amorphous HfO2 bearing 6.7 OH groups per square nanometer, surface Hf atom (bonded to 6 O, and to N of the adsorbate; 2.9 Å below the adsorbate-free surface's top heavy atom) beside intact adsorbed Mo(NMe2)4, coverage = 0.84/nm2
functional: r²SCAN on r²SCAN+rVV10 geometries
remark: one small patch, and a learned potential made the glass; a lower magnetic state wasn't used; at best metastable, as a reacted form is lower
Bader charge of Hf (ground state): 2.66 e